{"formula": "amorphous In-Ga-Zn oxide (In:Ga:Zn = 3:1:2)", "case": "Ga atom (bonded to 4 O; 2.35 Å from the defect) at interstitial H (charge -1; as a hydroxyl; nearest metals Ga at 2.4 Å, In at 2.6 Å, In at 2.7 Å, Zn at 3.3 Å and In at 3.6 Å)", "xc": "HSE06 on r2SCAN geometries", "remark": "such values missed their lab check; a learned potential made the glass; it may ionize in a larger cell; metals trap two of the electrons, and in HSE06 such forms are almost never as stable as charge +1", "quadrupole interaction constant C_Q of the ⁷¹Ga nucleus [MHz]": -19.0}